{"formula": "monoclinic SnTlAlHgBr4", "sg": "Cm, monoclinic", "xc": "r2SCAN", "remark": "without LO-TO splitting", "maximum zone-center phonon frequency (no LO-TO splitting) [cm-1]": 199}
{"formula": "monoclinic Zn6Te5Se", "sg": "Cm, monoclinic", "xc": "BLYP", "electron band mass [m₀]": 0.09}
{"formula": "Ti2PdAgAl2", "sg": "P-6m2", "xc": "PBEsol", "density [g/cm^3]": 6.486, "mean NN distance [angstrom]": 2.597, "a-axis lattice constant [angstrom]": 4.440, "unit-cell parameter c [angstrom]": 5.460, "mean Pd-site bond distance (CN = 11) [angstrom]": 2.771}
{"formula": "tetragonal Ir2SrSi2", "sg": "I4/mmm, tetragonal", "xc": "HSE06", "formation energy [eV per atom]": -0.99}
{"formula": "tetragonal AlCuSe2", "sg": "P-4m2, tetragonal", "case": "in the CuAlS2 lattice", "xc": "HSE06", "theoretical electronic band gap [eV]": 2.35, "experiment": "unstrained AlCuSe2 (I-42d): band gap = 2.67 eV (direct)"}
{"formula": "half-Heusler PbPtHf", "xc": "OFR2", "theoretical electronic band gap [eV]": 0.82}
{"formula": "tetragonal Sn4PdPt", "sg": "P4/mmm, tetragonal", "xc": "PET-OMAD-S (machine-learned potential)", "formation energy [eV per atom]": -0.46}
{"formula": "AgCuS", "sg": "P63/mmc", "case": "on the lattice of NaCuS", "xc": "vdW-DF-cx", "remark": "without LO-TO splitting", "maximum zone-center phonon frequency (no LO-TO splitting) [cm-1]": 248}
{"formula": "tetragonal ZnSc2Ta3", "sg": "P4/mmm, tetragonal", "xc": "PET-OMat-S (machine-learned potential)", "polycrystalline shear modulus in the Voigt-Reuss-Hill approximation [GPa]": 24.65, "aggregate Young's modulus Y (VRH) [GPa]": 68.95, "C11 [GPa]": 164.5, "C12 [GPa]": 81.34, "C13 [GPa]": 89.57, "C33 [GPa]": 171.2}
{"formula": "tetragonal NbHfO4", "sg": "I-4m2, tetragonal", "xc": "PBEsol+DMFT", "theoretical electronic band gap [eV]": 0.00}
{"formula": "monoclinic ordered Sn0.5Si1.5GeN4", "sg": "Pm, monoclinic", "xc": "HSE06", "Vickers hardness HV from an empirical formula [GPa]": 12.83, "longitudinal sound speed in the polycrystalline material [km/s]": 8.302, "vt (polycrystal) [km/s]": 4.312, "Debye temperature from elastic wave velocities [K]": 628.5}
{"formula": "cubic Li3SeO4F", "sg": "P-43m, cubic", "xc": "PBEsol", "atomic volume [Å³/atom]": 11.1}
{"formula": "InNbF6", "sg": "Fm-3m", "xc": "HSE06", "atomic volume [Å³/atom]": 26.1}
{"formula": "rhombohedral Ti3N4", "sg": "R-3m, rhombohedral", "xc": "r2SCAN", "remark": "doubtful", "formation energy [eV per atom]": -1.49}
{"formula": "cubic Sn3LaP4", "sg": "Pm-3m, cubic", "xc": "SCAN", "atomic volume [Å³/atom]": 23.6}
{"formula": "rhombohedral In2Zn3O6", "sg": "R3m, rhombohedral", "case": "-1.5% equibiaxial strain in (0001)", "xc": "HSE06", "lowest optical phonon frequency at Γ (imaginary shown as negative) [cm-1]": 54.50}
{"formula": "rhombohedral ordered Mg0.4Zn0.6S0.6Te0.4", "sg": "R3m, rhombohedral", "xc": "CAM-B3LYP", "remark": "doubtful: the k-mesh, or the interpolation on it, may be too coarse", "theoretical direct band gap [eV]": 4.950}
{"formula": "BaCaAuAg", "sg": "F-43m", "xc": "MS0", "near-Fermi-level density of states (DOS, window half-width ≈ 0.2 eV) [states/eV per atom]": 0.647, "⟨vF⟩ [10⁵ m/s]": 5.435}
{"formula": "In5P4Sb", "sg": "Cm", "case": "+3% uniaxial strain along [100], other dimensions held", "xc": "r2SCAN", "mean NN distance [angstrom]": 2.609, "shortest P nearest-neighbour distance [angstrom]": 2.580, "longest P bond length in the first coordination shell [angstrom]": 2.634}
{"formula": "tetragonal InCuNi2", "sg": "I-4m2, tetragonal", "xc": "r2SCAN", "near-Fermi-level density of states (DOS, window half-width ≈ 0.2 eV) [states/eV per atom]": 0.555, "⟨vF⟩ [10⁵ m/s]": 5.109, "unscreened plasma energy averaged over polarisation directions [eV]": 5.654, "Drude plasma frequency for light polarized in the basal plane [eV]": 5.206, "intraband plasma energy for polarisation parallel to the c axis [eV]": 6.458, "(ρλ)_avg over directions [10⁻¹⁶ Ω m²]": 8.618}
{"formula": "tetragonal BiCa2Ba2Te2Br", "sg": "I4/mmm, tetragonal", "xc": "B1WC", "theoretical electronic band gap [eV]": 1.19}
{"formula": "monoclinic ordered Cs0.5Rb2.5AuBr2", "sg": "C2/m, monoclinic", "case": "-1% equibiaxial strain in (001)", "xc": "GW (G0W0@r²SCAN)", "theoretical direct band gap [eV]": 5.516}
{"formula": "rhombohedral Al2CO", "sg": "R-3m, rhombohedral", "xc": "optB86b-vdW", "remark": "doubtful: it includes the strain energy of another functional's geometry", "formation energy [eV per atom]": -1.42}
{"formula": "tetragonal BaSO4", "sg": "I41/amd, tetragonal", "xc": "HSE06", "theoretical electronic band gap [eV]": 7.27}